Simulation summary

[TPSS] Zn2Mg6Te7Se [Imm2, #44]: hole mass (harmonic mean over directions) = 0.493 m_e
[r²SCAN] strontium calcium fluoride (Sr2CaF6) [Immm, #71] (remark: doubtful): hole mass (harmonic mean over directions) = 2.472 m_e
[GGA-PBE] Al7As4Sb3 [R3m, #160], -0.5% biaxial strain parallel to (0001): hole mass (harmonic mean over directions) = 0.249 m_e, energy relative to the unstrained cell = 0.537 meV/atom, mean in-plane stress, positive in tension = -0.646 GPa
[GGA-PBE] WGePbO6 [P2] (remark: doubtful): hole mass (harmonic mean over directions) = 4.492 m_e
[r2SCAN+rVV10] iodine(III) fluoride [Cmc2_1, #36] (remark: doubtful): hole mass (harmonic mean over directions) = 1.451 m_e
[optB88-vdW] palladium niobium selenide (Pd3Nb2Se8) [Pbam, #55] (remark: doubtful): hole mass (harmonic mean over directions) = 0.745 m_e
[GGA-PBEsol] Al5As4Sb [R3m], +1.6% uniaxial strain along [0001]: hole mass (harmonic mean over directions) = 0.262 m_e, energy relative to the unstrained cell = 2.193 meV/atom, uniaxial stress, positive in tension = 1.858 GPa
[GGA-PBEsol] CdZnTi2O6 [R3], -1% biaxial strain in the (0001) plane (remark: doubtful): hole mass (harmonic mean over directions) = 1.601 m_e
[GGA-PBEsol] AlBN2 [R3m, #160], -2% biaxial strain parallel to (0001) (remark: doubtful): hole mass (harmonic mean over directions) = 0.733 m_e
[LDA] ordered Cs0.5Rb0.5Cl4 [Pc, #7] (remark: doubtful): hole mass (harmonic mean over directions) = 5.720 m_e
[r²SCAN] GaBO2S [Ima2, #46], [010]–[001] shear strain: +3.6% (remark: doubtful): hole mass (harmonic mean over directions) = 2.842 m_e
[GGA-PBEsol] calcium strontium titanium oxide (CaSrTi2O6) [P4/mmm, #123], 1.5 GPa (remark: doubtful): hole mass (harmonic mean over directions) = 1.101 m_e
[r²SCAN] lanthanum yttrium aluminum oxide (LaYAl2O6) [P4/mmm, #123]: hole mass (harmonic mean over directions) = 0.831 m_e
[LDA] zirconium titanium oxide (ZrTi2O6) [C2, #5], +1.5% biaxial strain parallel to (100) (remark: doubtful): hole mass (harmonic mean over directions) = 1.694 m_e
[PBE+D3(BJ)] BiAlO3 [R3m], +1.5% biaxial strain in the (0001) plane: hole mass (harmonic mean over directions) = 1.399 m_e, energy relative to the unstrained cell = 5.199 meV/atom, mean in-plane stress, positive in tension = 5.193 GPa
[GLLB-SC] vacancy-ordered double perovskite potassium hexabromostannate(IV) [Fm-3m, #225], 2 GPa (remark: doubtful): hole mass (harmonic mean over directions) = 1.046 m_e